Simulation summary

trigonal Nb3CS2 (P-3m1, no. 164), P = 12 GPa by WC -> electronic density of states near the Fermi level (within about 0.4 eV) 0.654 states/eV per atom
Hf3Zr3SiC2N3 (Cm), +1.6% biaxial strain in the (001) plane, other dimensions held by MS2 -> electronic density of states near the Fermi level (within about 0.4 eV) 0.272 states/eV per atom
rhombohedral RbTe2Se6 (R-3m, no. 166) by r²SCAN+D3(BJ) -> electronic density of states near the Fermi level (within about 0.4 eV) 0.475 states/eV per atom
FeMo2 (P-3m1), P-3m1 order with 42% unlike pairs by PBE -> electronic density of states near the Fermi level (within about 0.4 eV) 0.868 states/eV per atom, spin polarization P close to the Fermi level 10.77 %, maximum site-projected spin moment 2.210 μ_B
monoclinic Co3NiSi8 (C2/m, no. 12), uniaxial strain ∥ [010]: +0.5% by PBEsol -> electronic density of states near the Fermi level (within about 0.4 eV) 0.282 states/eV per atom, E(ε) − E(0) 0.214 meV per atom, uniaxial stress σ (positive in tension) 1.099 GPa
monoclinic Pt2GeSi (P21/c, no. 14) by PBE -> electronic density of states near the Fermi level (within about 0.4 eV) 0.285 states/eV per atom
TaNbS5 (Imma) by PBE -> electronic density of states near the Fermi level (within about 0.4 eV) 0.413 states/eV per atom
tetragonal Pb8SnSiGe2 (I4/mmm, no. 139) by optB88-vdW -> electronic density of states near the Fermi level (within about 0.4 eV) 0.401 states/eV per atom
Tl5Bi3 (I4/mcm) by LDA -> electronic density of states near the Fermi level (within about 0.4 eV) 0.520 states/eV per atom
orthorhombic WZrGe2Si2 (Amm2, no. 38) by r2SCAN -> electronic density of states near the Fermi level (within about 0.4 eV) 0.312 states/eV per atom
monoclinic Hf5NbN6 (P2/m, no. 10) by vdW-DF-cx -> electronic density of states near the Fermi level (within about 0.4 eV) 0.302 states/eV per atom
monoclinic Ti6CN5 (C2/m, no. 12), (100) biaxial strain, ε = +0.75% by PBEsol -> electronic density of states near the Fermi level (within about 0.4 eV) 0.368 states/eV per atom
orthorhombic Y3Pt2Ga9 (Immm, no. 71), (100) biaxial strain, ε = -0.5% by PBE -> electronic density of states near the Fermi level (within about 0.4 eV) 0.333 states/eV per atom, E(ε) − E(0) 0.601 meV per atom, mean biaxial stress (tension positive) -0.850 GPa
GeSi9C2 (Pm), -1% uniaxial strain along [100] by PBEsol -> electronic density of states near the Fermi level (within about 0.4 eV) 0.099 states/eV per atom, E(ε) − E(0) 0.674 meV per atom, uniaxial stress σ (positive in tension) -1.510 GPa
cubic Co3Te4 (Fd-3m, no. 227) by LDA (VWN) (remark: doubtful) -> electronic density of states near the Fermi level (within about 0.4 eV) 0.653 states/eV per atom
rhombohedral MgTi4O8 (R-3m, no. 166), (0001) biaxial strain, ε = +1.6% by PBEsol -> electronic density of states near the Fermi level (within about 0.4 eV) 0.330 states/eV per atom, E(ε) − E(0) 5.347 meV per atom, mean biaxial stress (tension positive) 5.034 GPa